DFT (r2SCAN) gives Si-for-Ti substitution in the TiN(001)/a-HfO₂/TiN(001) stack (excess O: 5.2 nm⁻²) (0.9 Å from the electrode's outer plane at interface 1, at a site bonded to 5 N + 1 O, 8.6×10¹³ per cm²) (remark: one site in one model; the defect moves or rebonds away from this site; includes another atom's leaving its site; not checked against measurements) a formation energy at the electrode Fermi level, referenced to Si and hcp Ti of 1.18 eV.

DFT (r2SCAN) predicts that Mo on Hf's site in a stack of monoclinic HfO2(010) between Mo(110) electrodes with 5.6 more O per nm² (10.5 Å from the electrode's outer plane at interface 2, in the monoclinic HfO2, at a site bonded to 7 O, 9.4×10¹³ per cm²) (remark: one site in one model; not checked against measurements) has a formation energy at the electrode's Fermi level (against bcc Mo and hcp Hf) of 5.81 eV.

DFT-PBEsol predicts that Cl on O's site in a stack of monoclinic HfO2(001) between TaN(001) electrodes (2.2 Å from the electrode's outer plane at interface 1, at a site bonded to 2 Hf + 1 Ta, 7.5×10¹³ per cm²) (remark: one site in one model; not checked against measurements) has an E_f at the electrode's EF (Cl₂ and O₂ molecule references) of 4.26 eV.

hybrid DFT (HSE06) gives La on Hf's site in a stack of monoclinic HfO2(001) between Ti3AlC(001) electrodes (8.3 Å from the electrode's outer plane at interface 2, in the monoclinic HfO2, at a site bonded to 7 O, 7.5×10¹³ per cm²) (remark: one site in one model; run without spin; a hybrid's energy for a metal is a doubtful reference; not checked against measurements) a ΔE_form (Fermi level of the electrode, dhcp La and hcp Hf reference phases) of 0.19 eV.

DFT-PBEsol gives vacant O site in a stack of (010)-oriented monoclinic ZrO₂ between TiN(001) contacts with 5.5×10¹⁴ more O atoms per cm² (2.0 Å from the electrode's outer plane at interface 2, at a site bonded to 1 Ti + 2 Zr, 9.2×10¹³ per cm²) (remark: one site in one model; the defect moves or rebonds away from this site; includes a wider rearrangement of the stack; not checked against measurements) a defect formation energy for electrons exchanged with the electrode Fermi level, with respect to O₂ molecules of 2.46 eV, a scavenging energy to move this site's O into the electrode (negative if favourable), on an inner site of the electrode's N, which is pushed towards the interface or into it of 1.47 eV, an energy cost of moving oxygen from this site into an existing nitrogen vacancy in the electrode (negative when favourable) of -2.05 eV and an energy to move O from this site to the nearer interface (negative if favorable) of 0.94 eV.